{"compound": "Ba3Fe2O5Br2", "space_group": "I4/mmm, #139", "method": "r2SCAN meta-GGA", "misfit strain for the best symmetry-preserving match to Fe(001) [%]": 0.1, "minimal coincident interface area (MCIA) with Fe(001) at 2% tolerance [Å²]": 16, "epitaxial strain on Fe(001) (best simple symmetry-preserving lattice match) [%]": 0.1, "strain ε at the optimal simple lattice match with Fe(001) [%]": 0.1}